Simulation summary

Formula	Space group	Case	Theory	Remark	Result
pristine Mo(110)	-	Si atom (bonded to 3 H and N, and to 2 Mo of the surface) of intact adsorbed SiH3(NEt2), 0.89 nm⁻² coverage	r²SCAN+rVV10	at best metastable, as a reacted form is lower	length of the shortest silicon–hydrogen bond 1.49 Å; longest Si–H bond length 1.71 Å; Si–N bond length 1.85 Å; adsorbate–substrate bond distance d(Si–Mo) 2.54 Å; vertical position with respect to the top non-H surface atom prior to adsorption 2.0 Å
Sc(C17H29)(C8H8)(cr)	-	molecular crystal, P21/c symmetry, primitive-cell Z = 4, hypothetical structure with the Y analogue as template	r²SCAN-D4//rev-vdW-DF2	the same calculation in rev-vdW-DF2 missed its lab check on differences between like compounds	ΔE_sub (static, no vibrations) 114.1 kJ mol⁻¹; enthalpy of sublimation at 298 K, estimated as the static sublimation energy minus 2RT 109.1 kJ mol⁻¹; D4 term of the sublimation energy excluding zero-point and thermal effects 84.1 kJ mol⁻¹
Al8SbAs7	F-43m	substitutional gallium impurity at the aluminum site (GaAl), ordered-alloy host, Wyckoff position 16e, coordinated by 3 As and 1 Sb (mean bond length 2.49 Å), elemental reservoirs	r²SCAN with HSE06 band edges	not checked against measurements	formation energy (EF = Eg/2) 0.29 eV; favoured charge state with the Fermi energy at the middle of the band gap 0.00 e
bare Al(100) surface	-	one impact of a neutral 25 eV Ar atom, 0 K slab, normal-incidence trajectory whose line lies 1.06 Å and 1.96 Å from two Al atoms at the top	r²SCAN molecular dynamics	not checked against measurements; one trajectory, not a mean	number of slab bonds broken and not re-formed between the remaining atoms after relaxation 9; count of newly formed bonds among the remaining slab atoms after relaxation 3
GaAs	-	silicon–vacancy defect pair (SiGa–VGa), charge -1, spin 1/2, about C1 symmetry, nucleus: As with 4 Ga at 2.45 to 2.47 Å, 4.09 Å from the atom with the most spin	PBEsol on HSE06 geometries	-	⁷⁵As nuclear quadrupole coupling constant 9.18 MHz; integrated spin magnetization in the atom's Voronoi volume 0.031 electrons
SiC(CH3)(NCH3)2 adsorbed on Ni/Si-terminated NiSi(010) (axes b < a < c)	-	-	RPBE//rev-vdW-DF2	the same calculation in rev-vdW-DF2 missed its lab check; the surface itself rearranges; a pose that displaces a surface atom is lower	reaction energy of formation from gaseous CH4, NH3, SiH4 and H2 5.23 eV
solid Mg(C6H8B)2 (C6H8B has SMILES CB1C=C[CH-]C=C1)	-	P21/c molecular crystal with 2 formula units in the primitive unit cell	rev-vdW-DF2	this method missed its lab check on differences between like compounds; melting and decomposition are ignored; this method overstates metal-organics' vapor pressures, on average over tenfold; a very soft mode may overstate the entropy and pressure; this functional's sublimation energies depend on the pseudopotentials	log10(p_vap/Pa) at 25 °C -0.1; log10(p_vap/Pa) at 75 °C 2.3; log10(p_vap/Pa) at 125 °C 4.0; T_sub at a vapor pressure of 1 Torr 345 K
Zn-doped GaP (F-43m, 7.7×10²⁰ cm⁻³, 3.12% of Ga sites substituted)	-	neutral dopants on a regular lattice, r2SCAN cell of the dopant-free crystal, SOC off	TASK on r²SCAN geometries	the same calculation in HSE06 missed its lab check	calculated bandgap shift upon doping, measured between the host-like band edges -0.035 eV